Calculated properties

At the r2SCAN meta-GGA level, MgGaCrS4 (space group Imma) shows a bulk modulus of 85 GPa. According to r2SCAN meta-GGA, TiMoSi (space group #62) has a quadrupole coupling size (Mo) of 3.21 MHz, a highest NQR line (Mo) of 0.936 MHz, a field gradient Vzz (Si) of -2.68 ×10²¹ V/m² and a field gradient's asymmetry (Si) of 0.13.